Computed values

r²SCAN+rVV10 predicts that lone lithium atom on a free-standing one-layer 1H-MoSe2 membrane with one missing Se atom in the top face (landing site when arriving from above) has a shortest lithium–selenium distance of 2.87 Å.